DFT results

[WC] monoclinic Ca4Ru2CoIrSn8 (#8): density of states N(E) averaged over approximately EF ± 0.4 eV = 0.531 states/eV per atom
[r²SCAN] cubic Ni3Sb (#223), O_i× center, supercell of 32 atoms (remark: doubtful: the average over energy may be far from the value at the Fermi level itself, and can even change the other way): density of states N(E) averaged over approximately EF ± 0.4 eV = 0.887 states/eV per atom
[OFR2] tetragonal Ti2SiAs3 (#115): density of states N(E) averaged over approximately EF ± 0.4 eV = 0.333 states/eV per atom
[r²SCAN] Ti3C2As (P63/mmc), Si substituting for C, 1 in 16: density of states N(E) averaged over approximately EF ± 0.4 eV = 0.412 states/eV per atom
[GGA-PBEsol] trigonal Hf3NbMn8 (#156), vanadium at the Hf position (next to 1 Hf, 12 Mn and 3 Nb), 1 out of 9: density of states N(E) averaged over approximately EF ± 0.4 eV = 1.366 states/eV per atom, spin polarisation in the vicinity of the Fermi level = 3.52 %, largest local spin magnetic moment μ_spin = 0.474 μ_B
[r²SCAN] tetragonal MgPd2Ga (#123), Ga_Mg× center, supercell of 32 atoms: density of states N(E) averaged over approximately EF ± 0.4 eV = 0.385 states/eV per atom
[GGA-PBEsol] Co2HfSi2 (I4/mmm), Ir substituting for Hf, 1 in 5: density of states N(E) averaged over approximately EF ± 0.4 eV = 0.570 states/eV per atom
[GGA-PBEsol] Fe3Pt (Pm-3n), W substituting for Fe, 1 in 24: density of states N(E) averaged over approximately EF ± 0.4 eV = 0.936 states/eV per atom, spin polarisation in the vicinity of the Fermi level = -41.87 %, total spin moment per cell = 62.27 μ_B, largest local spin magnetic moment μ_spin = 2.744 μ_B